First-principles data

RPBE predicts that trigonal Pd-Al compound Pd2Al3 (P-3m1, no. 164) (remark: not checked against measurements) has a Schottky defect formation energy per formula unit (defects far apart) of 6.87 eV, an antisite pair formation energy (defects far apart) of 2.62 eV, a Pd Frenkel pair formation energy (defects far apart) of 1.41 eV and a Al Frenkel pair formation energy (defects far apart) of 2.22 eV.
DFT (PBEsol) predicts that PdSi (Pnma) (remark: not checked against measurements) has a Schottky defect formation energy per formula unit (defects far apart) of 1.90 eV, an antisite pair formation energy (defects far apart) of 3.25 eV, a Pd Frenkel pair formation energy (defects far apart) of 2.98 eV and a Si Frenkel pair formation energy (defects far apart) of 4.18 eV.
DFT (PBEsol) gives tetragonal Re-Al compound Re2Al (I4/mmm, no. 139) (remark: not checked against measurements) a Schottky defect formation energy per formula unit (defects far apart) of 8.44 eV, an antisite pair formation energy (defects far apart) of 2.82 eV, a Re Frenkel pair formation energy (defects far apart) of 10.93 eV and a Al Frenkel pair formation energy (defects far apart) of 10.39 eV.
DFT (PBEsol) gives cubic NiSi2 (nickel silicide) (Fm-3m, no. 225) (remark: not checked against measurements; which defect holds an off-stoichiometry is unsure) a Schottky defect formation energy per formula unit (defects far apart) of 2.36 eV, an antisite pair formation energy (defects far apart) of 2.01 eV, a Ni Frenkel pair formation energy (defects far apart) of 3.06 eV and a Si Frenkel pair formation energy (defects far apart) of 4.40 eV.
RPBE gives NbSi2 (P6222) (remark: not checked against measurements) a Schottky defect formation energy per formula unit (defects far apart) of 6.63 eV, an antisite pair formation energy (defects far apart) of 6.34 eV, a Nb Frenkel pair formation energy (defects far apart) of 7.88 eV and a Si Frenkel pair formation energy (defects far apart) of 5.42 eV.
r2SCAN meta-GGA gives orthorhombic NiSi (nickel silicide) (Pnma, no. 62) (remark: not checked against measurements) a Schottky defect formation energy per formula unit (defects far apart) of 2.73 eV, an antisite pair formation energy (defects far apart) of 4.19 eV, a Ni Frenkel pair formation energy (defects far apart) of 2.68 eV and a Si Frenkel pair formation energy (defects far apart) of 5.02 eV.
RPBE gives trigonal Pt-Al compound Pt2Al3 (P-3m1, no. 164) (remark: not checked against measurements) a Schottky defect formation energy per formula unit (defects far apart) of 7.19 eV, an antisite pair formation energy (defects far apart) of 4.04 eV, a Pt Frenkel pair formation energy (defects far apart) of 2.77 eV and a Al Frenkel pair formation energy (defects far apart) of 2.82 eV.
RPBE predicts that cubic Li-Al compound LiAl (Fd-3m, no. 227) (remark: not checked against measurements) has a Schottky defect formation energy per formula unit (defects far apart) of 0.28 eV, an antisite pair formation energy (defects far apart) of 0.74 eV, a Li Frenkel pair formation energy (defects far apart) of 1.83 eV and a Al Frenkel pair formation energy (defects far apart) of 2.98 eV.